bare W(110), reaction C8H10N* + H2O → PhNMe2 + OH* at a full inhibitor layer of N,N-dimethylaniline (bound by PhNMe2 → C8H10N* + ½ H2; 2.0 per nm²), 1.48 nm² cell, gas at 10 Pa by transition-state theory on rev-vdW-DF2//r²SCAN+rVV10 (remark: r2SCAN+rVV10 missed its lab check on layers' densities and losses; a higher saddle may lie on the way; a lower path may exist) => activation energy of the reaction from the adsorbed state, from the local Arrhenius slope at 250 °C 1.27 eV, log10 of the first-order rate constant for reaction of the adsorbed species, in s⁻¹, at 250 °C -2.3, log10 kr (reverse reaction, kr in s⁻¹) at 250 °C 2.8, log10 of the reactive uptake coefficient at 250 °C -14.8
non-crystalline HfO2 with 6.7 surface OH groups per square nanometer, reaction O-H* + InMe3 → O-InMe2* + CH4 (InMe3 = trimethylindium) at a full inhibitor layer of aniline (bound by aniline + OH* → C6H6N* + H2O; 4.2 per nm²), less one molecule per cell,, 1.19 nm² cell by r²SCAN+rVV10 (remark: one patch of a glass that a learned potential made) => Bader charge of the reacting H atom at the transition state 0.47 e, Bader charge of the reacting In atom at the transition state 1.36 e, Bader charge of the reacting C atom at the transition state -0.47 e
methylated amorphous SiO2 (a model of SiOCH), with 2.8 Si-CH3 and 1.4 OH per nm², dicobalt hexacarbonyl tert-butylacetylene adsorbed on a full inhibitor layer of (dimethylamino)trimethylsilane (bound by SiMe3(NMe2) + H* → SiC3H9* + C2H7N; 0.7 per nm²), 1.45 nm² cell by transition-state theory on r²SCAN+rVV10 (remark: not checked against measurements; one patch of a glass that a learned potential made; the slab may have a lower form; with estimated vibrations) => Arrhenius activation energy Ea,des for desorption of the intact molecule, T = 250 °C 0.71 eV, log10 of the pre-exponential factor for molecular desorption in s⁻¹ at 250 °C 18.9, log10 k_des (k_des in s⁻¹) for desorption of the intact molecule at 150 °C 10.5, log10 k_des (k_des in s⁻¹) for desorption of the intact molecule at 250 °C 12.1
clean TiN(100), tricarbonyl(trimethylenemethane)ruthenium adsorbed on a full inhibitor layer of isopropanol (bound by iPrOH → C3H7O* + ½ H2; 5.0 per nm²), 1.78 nm² cell by optB88-vdW//r²SCAN+rVV10 (remark: not checked against measurements) => non-dissociative adsorption energy (negative if bound) -0.57 eV